DFT results

Task: estimate the DFT-PBEsol result for wurtzite MgS in P63mc (+1.6% biaxial strain in the (0001) plane).
Answer: lowest zone-center optical phonon frequency (negative if imaginary) 90.91 cm^-1, average high-frequency dielectric constant 4.126, directionally averaged long-wavelength refractive index 2.031 and signed birefringence (nε − nω) 0.034
In experiments on unstrained MgS (Fm-3m), the refractive index is 2.271 (at 589 nm, 298 K). In experiments on unstrained MgS (rock-salt, Fm-3m), the electronic permittivity is 5.11.

Task: estimate the DFT-PBEsol result for a freestanding sheet of Al₄Se₃S.
Answer: electron affinity (EA) 4.02 eV